Calculated properties

formula  symmetry  system  method  remark  result
4H-silicon carbide  -  Os_Si, on the hexagonal site of Si, net spin 0 μB at charge 0 and 1 μB at charge -1  HSE06  such energies were too low in their lab check  classical (Franck-Condon) emission energy for radiative electron capture at charge 0 0.08 eV; Franck-Condon photoionization energy for electron release from charge -1 0.60 eV; E_em for hole capture at q = -1 (vertical, if radiative) 2.54 eV; vertical optical ionization energy, hole to the valence band, initial charge state 0 3.06 eV
Ti(NEt2)4 adsorbed on hydroxylated α-Al2O3(0001), with 15.3 bridging OH per nm²  -  coverage 0.73 per nm², intact  ωB97M-V//r²SCAN+rVV10  not checked against measurements  adsorption energy (negative if bound) -1.35 eV
germanium atom replacing tellurium in a free-standing 2H-MoTe2 monolayer  -  -  dielectric-dependent range-separated hybrid r²SCAN  -  stable charge state at midgap Fermi level 0.00 e; stable charge state, max. 1 e; q_min (stable charge states) -1 e
gas-phase reaction HN(CH3)2 + Si(NH2)4 → NH3 + Si(NH2)3(N(CH3)2)  -  second reactant: a molecular model of an amino group; surface modeled: silicon nitride  ωB97M-V//ωB97X-D3(BJ)  not checked against measurements; part of the path wasn't followed, so the barrier may be higher  enthalpy of the singlet transition state relative to the separated reactants at 298 K 101.4 kJ/mol
the reaction CH3N(C)CH2CH2N(CH3)CH3* → CH3N(C)CH2CH2N(CH2)CH3* + H* on Al/Ni-terminated NiAl(110)  -  -  optB88-vdW//rev-vdW-DF2  not checked against measurements  reaction energy with each species adsorbed separately 0.65 eV
amorphous Si3N4 with 4.3 NH2 and 4.3 NH per nm²  -  reaction [C2H3O2]* + Mo(CO)6 → [C2H3O2]Mo(CO)5* + CO at a full inhibitor layer of acetic acid (bound by AcOH + NH2* → C2H3O2* + NH3; 4.3 per nm²), 1.16 nm² cell, gas at 10 Pa  transition-state theory on HSE06-D3(BJ)//r²SCAN+rVV10  not checked against measurements; its edge-sharing tetrahedra may be unusually reactive; one patch of a glass that a learned potential made; the slab has a lower form; with estimated vibrations  Arrhenius E_a of the reaction from the adsorbed state at 250 °C 1.39 eV; log10 of the first-order rate constant for reaction of the adsorbed species, in s⁻¹, at 250 °C -1.3; log10 of the backward rate constant (s⁻¹) at 250 °C 9.3; log10 of the reactive uptake coefficient at 250 °C -12.6
an O vacancy with added H near the interface of amorphous Al2O3 on amorphous InGa3Zn2O8  -  0.4 Å into the amorphous Al2O3 from interface 2  HISS  one site in one model; the passivant doesn't stay bonded at the defect; includes a wider rearrangement of the stack; the same calculation in HSE06 missed its lab check  ε(+3/+1) − E_VBM, a-InGa3Zn2O8 3.45 eV
F on O's site in amorphous In-Ga-Zn oxide (In:Ga:Zn = 1:3:2)  -  at an O site originally bonded to Ga at 1.86 Å, Ga at 1.89 Å, In at 2.19 Å  HISS  a learned potential made the glass; not checked against measurements; one site in one model  reaction energy for filling the oxygen vacancy with ½F2 (charge state 0 → +1, Fermi level at the CBM, negative if favorable) -4.21 eV; reaction energy for filling the oxygen vacancy with ½F2 (charge state +2 → +1, Fermi level at the CBM, negative if favorable) -5.97 eV
W(110) (clean surface)  -  reaction [S]* + Hf(NMe2)4 → NMe2* + [S]Hf(NMe2)3* (Hf(NMe2)4 = tetrakis(dimethylamido)hafnium) at a full inhibitor layer of benzenethiol (bound by PhSH → C6H5* + S* + ½ H2; 2.0 per nm²), 1.48 nm² cell, gas at 10 Pa  transition-state theory on r²SCAN+rVV10  not checked against measurements; an unconfirmed saddle; with estimated vibrations  log10 of the attempt frequency for reaction from the adsorbed state in s⁻¹ at 250 °C 8.5; log10 of the first-order rate constant for reaction of the adsorbed species, in s⁻¹, at 250 °C -6.3
a free-standing (001) film of 10 cation layers cut from rutile (P42/mnm) TiO2  -  2×2 cell, with 12 H2O taken up on each face per 84 Å² cell  r²SCAN+rVV10  not checked against measurements; some molecules are loosely bound and turn easily; sensitive to the arrangement of H  interplanar spacing of cation planes 7 and 8, indexed from the surface with the higher vacuum energy level 1.522 Å; interplanar spacing of cation planes 8 and 9, indexed from the surface with the higher vacuum energy level 1.425 Å; interplanar spacing of cation planes 9 and 10, indexed from the surface with the higher vacuum energy level 1.543 Å
Si44N62H26 supercell representing amorphous SiN:H with 20 at% H  -  one Ar atom, at one cell's bottleneck, in a ring of 6 Si and 6 N atoms, centred 1.03 Å from the nearest atom of the undisturbed glass, closest contact Ar to H 2.16 Å  transition-state theory on r²SCAN+rVV10  not checked against measurements; the glass is a bond-switching model; uncertain by an order of magnitude or more; a real film may be far more permeable  log10 P at 25 °C for that cell (dilute-gas permeability P in mol/(m·s·Pa)) -83.2; log10 P at 200 °C for that cell (dilute-gas permeability P in mol/(m·s·Pa)) -57.7; log10 P at 400 °C for that cell (dilute-gas permeability P in mol/(m·s·Pa)) -44.7
amorphous SiO2 with 4.1 OH/nm²  -  reaction O-H* + HfCl4 → O-HfCl3* + HCl at a full inhibitor layer of CF3COOH (bound by CF3COOH + OH* → C2O2F3* + H2O; 3.4 per nm²), 1.45 nm² cell  HSE06-D3(BJ)//r²SCAN+rVV10  not checked against measurements; one patch of a glass that a learned potential made; the slab has a lower form  apparent barrier (transition state vs. separated reactants) 0.83 eV; surface reaction barrier starting from the adsorbed state 1.48 eV; transition-state destabilization by the inhibitor (positive if raised), inhibited minus uninhibited surface at their respective best sites 1.56 eV; reaction energy with the products still adsorbed, referenced to the separated reactants 0.79 eV; overall reaction energy, separated reactants to separated products 0.65 eV
surface step CCHC(C)CHO* + O* → CCHC(C)CO* + OH* on the (10-11) face of ruthenium  -  -  r²SCAN+rVV10//rev-vdW-DF2  the same calculation in rev-vdW-DF2 missed its lab check  transition-state energy relative to the separately adsorbed reactants 1.66 eV
ion-pair process e⁻ + CF3OCH3 → [CF3O]⁻ + [CH3]⁺ + e⁻ (gas phase)  -  parent molecule: methyl trifluoromethyl ether  B2GP-PLYP-D3(BJ)//ωB97X-D3(BJ)  not checked against measurements  thermodynamic energy threshold E_thr at 0 K 9.32 eV
a-Ga-Zn-O (cation ratio Ga:Zn = 1:1)  -  O atom (bonded to 2 Ga and 1 Zn; 3.27 Å from the defect) at an O vacancy (charge +2; the missing O was bonded to 1 Ga and 3 Zn; nearest metals Zn at 2.0 Å, Zn at 2.3 Å, Zn at 2.5 Å, Ga at 3.2 Å and Ga at 3.2 Å)  LAK on r²SCAN geometries  such values missed their lab check; a learned potential made the glass; includes a lasting rearrangement of the glass  ¹⁷O NMR quadrupolar coupling parameter C_Q 6.44 MHz
ligand exchange reaction [Co(H2O)6]³⁺ + NO3⁻ → [Co(NO3)(H2O)5]²⁺ + H2O in water  -  ligand, in any protonation state: nitrate  r²SCAN-D4/SMD//B3LYP-D4 with no outer waters  the same calculation in ωB97M-V/SMD missed its lab check; the method's mean absolute error on like measurements is 8.8 log units  common logarithm of the equilibrium binding constant at 25 °C 8.1
MoONCl* → MoON* + Cl* on the Mo/N-terminated β-Mo2N(001) surface  -  -  RPBE//rev-vdW-DF2  -  forward activation barrier from the adsorbed reactant 0.86 eV
AlCl adsorbed on Al-terminated theta-CuAl2(001)  -  -  detailed balance with unit sticking on RPBE//rev-vdW-DF2  the same calculation in rev-vdW-DF2 missed its lab check on binding energies  log10 of the desorption rate constant in s⁻¹ at 200 °C 2.5; log10 of the desorption rate constant in s⁻¹ at 300 °C 4.8; log10 of the desorption rate constant in s⁻¹ at 400 °C 6.4
ceria (CeO2)  Fm-3m  W on Ce's site  DD-RSH-CAM  this charge state isn't settled  minimum W–O interatomic distance in charge state +3 1.79 Å; off-center distance of the W dopant, charge state +3 0.13 Å
orthorhombic Pca2₁ HfO2  -  (011) film at -2% biaxial strain, uniform polarization reversal through the tetragonal structure  LDA  the same calculation in r2SCAN+rVV10 missed its lab check; real films switch at far lower fields  homogeneous-switching coercive field from the path's steepest slope, forward 18.0 MV/cm; backward-switching intrinsic E_c, from the steepest gradient of the energy–polarization path 18.0 MV/cm
SnCu3  P63/mmc, No. 194  -  r²SCAN + SOC + Boltzmann transport  the same calculation in r2SCAN missed its lab check  ρ_ph along the a axis at 673 K 18.1 μΩ·cm; c-axis phonon-limited resistivity at 673 K 15.1 μΩ·cm; average electrical resistivity over crystal directions at 673 K, phonon scattering only 17.0 μΩ·cm
gas-phase dissociation GeH2Et2 → GeHEt2 + H  -  -  B2GP-PLYP-D3(BJ)//ωB97X-D3(BJ)  not checked against measurements  BDE(0 K) 3.54 eV
near-interface dangling-bond defect on a Si atom bonded to three C atoms, in SiO2 on the polar (0001)/(000-1) surfaces of 4H-SiC  -  0.8 Å into the 4H-SiC from interface 1, the Si face, (0001), of 4H-SiC against SiO2, total charge 0, reaction: Si• + H2O → Si-OH + H  RPBE  one path at one site in one model; the released atom ends up bonded, not free; not checked against measurements  E_a (forward) 1.40 eV; reverse barrier 2.40 eV; reaction energy ΔE_r (E_FS − E_IS) -1.00 eV
non-crystalline In–Ga–Zn oxide with [In]:[Ga]:[Zn] = 2:1:1  -  Ga atom (bonded to 4 O; 2.72 Å from the defect) at an O vacancy holding one H (charge +1; as H on metal; the missing O was bonded to 2 Ga and 1 Zn; nearest metals Ga at 1.8 Å, Zn at 1.9 Å, Ga at 2.6 Å, Ga at 2.7 Å and Ga at 3.7 Å)  r2SCAN  not checked against measurements; a learned potential made the glass; without the cell's charged background, about 0.2 eV higher per unit of positive charge; with the core hole its sign may differ  ΔE_B(Ga 1s, initial state) with respect to the pristine-film Ga average 0.06 eV; initial-state Ga 1s core-level shift (CLS) from the same atom's binding energy in the pristine structure 0.04 eV